DFT results

Task: estimate the HSE03 result for VNiGa in I4mm (on the lattice of VRuGa).
Answer: density of states within about 0.2 eV of the Fermi level 0.788 states/eV per atom and mean Fermi velocity 3.572 10⁵ m/s

Task: estimate the DFT-HSE06 result for La1 Sb1 Sn2 in P4/mmm.
Answer: density of states within about 0.2 eV of the Fermi level 0.496 states/eV per atom, shear modulus (Hill average) 23.01 GPa, Young's modulus (Hill average) 61.18 GPa, elastic constant C11 84.07 GPa, elastic constant C12 53.37 GPa and elastic constant C13 50.36 GPa

Task: estimate the DFT-r2SCAN result for HfGeS2 in R-3m (on the lattice of HfSnS2).
Answer: density of states within about 0.2 eV of the Fermi level 0.452 states/eV per atom, mean Fermi velocity 6.393 10⁵ m/s, Drude plasma energy (mean over directions) 4.800 eV, Drude plasma energy (in the basal plane) 5.357 eV, Drude plasma energy (along c) 3.424 eV and resistivity times mean free path, ρλ (mean over directions) 14.78 10⁻¹⁶ Ω m²

Q: What does DFT-HSE06 give for TiNbCN in Pmm2?
A: The density of states within about 0.2 eV of the Fermi level is 0.457 states/eV per atom and the mean Fermi velocity is 3.601 10⁵ m/s.

Q: What does r²SCAN+SOC give for C1 Hf1 N3 Nb3 in P3m1?
A: The density of states within about 0.2 eV of the Fermi level is 0.395 states/eV per atom.

Task: estimate the MVS result for Al3 N2 Sb1 in I-4m2.
Answer: density of states within about 0.2 eV of the Fermi level 0.267 states/eV per atom

Task: estimate the DFT (LDA) result for Al1 Y3 in Pm-3m.
Answer: density of states within about 0.2 eV of the Fermi level 1.172 states/eV per atom and mean Fermi velocity 3.057 10⁵ m/s

Q: What does DFT-HSE06 give for Pd2 Ta1 in Immm (-2.25% [001] uniaxial strain, lateral dimensions fixed)?
A: The density of states within about 0.2 eV of the Fermi level is 0.438 states/eV per atom, the mean Fermi velocity is 6.173 10⁵ m/s, the energy relative to the unstrained cell is 9.599 meV/atom and the uniaxial stress, positive in tension is -9.089 GPa.

Q: What does HISS give for Ta1 W4 in R-3m (+2% biaxial (11-20) strain at constant perpendicular cell length)?
A: The density of states within about 0.2 eV of the Fermi level is 0.297 states/eV per atom, the energy relative to the unstrained cell is 28.14 meV/atom and the mean in-plane stress, positive in tension is 13.06 GPa.

Q: What does DFT (LDA) give for Al6 Ge2 Pd1 in P-62m?
A: The density of states within about 0.2 eV of the Fermi level is 0.303 states/eV per atom.

Task: estimate the r²SCAN+rVV10+SOC result for B4 Nb2 Sc1 in Immm.
Answer: density of states within about 0.2 eV of the Fermi level 0.215 states/eV per atom

Task: estimate the AM05 result for ordered ScP0.25As0.75 in Cmmm (uniaxially strained by +1.5% along [010]).
Answer: density of states within about 0.2 eV of the Fermi level 0.134 states/eV per atom

Q: What does DFT-PBEsol give for Ni2In3 in P-3m1 (+2% biaxial strain in the (11-20) plane, other dimensions held)?
A: The density of states within about 0.2 eV of the Fermi level is 0.341 states/eV per atom, the energy relative to the unstrained cell is 10.44 meV/atom and the mean in-plane stress, positive in tension is 4.610 GPa.

Q: What does rev-vdW-DF2 give for InB2P3 in P3m1?
A: The density of states within about 0.2 eV of the Fermi level is 0.242 states/eV per atom.

Q: What does MS-PBEl give for Cr2 Nb1 Si1 in Ama2 (lattice parameters set to Ta2NbSi values) (remark: doubtful)?
A: The density of states within about 0.2 eV of the Fermi level is 0.767 states/eV per atom, the spin polarisation near the Fermi level is -2.98 % and the largest spin moment on one atom is 3.265 μB.

Task: estimate the HSEsol result for B1 Pd2 in C2/m (lattice parameters set to Ni2B values).
Answer: density of states within about 0.2 eV of the Fermi level 0.181 states/eV per atom